According to DFT-r2SCAN, tantalum-doped GeO<sub>2</sub> in the rutile (P42/mnm) structure (Ta on 6.25% of Ge sites, 2.2×10²¹ Ta atoms per cm³) (periodic neutral impurities, r2SCAN lattice of the undoped host, spin-orbit coupling neglected) (remark: not checked against measurements; dopant states pin the Fermi level, so the carrier count is an estimate) has a mean energy of the lowest majority-spin Ta d level in the conduction band (above the valence band edge) of 3.08 eV, a bottom of the lowest majority-spin Ta d level in the conduction band (above the valence band edge) of 2.89 eV, a top of the lowest majority-spin Ta d level in the conduction band (above the valence band edge) of 3.16 eV, a filling of the lowest majority-spin Ta d level in the conduction band of 92 % and a share on Ta of the lowest majority-spin Ta d level in the conduction band of 75 %.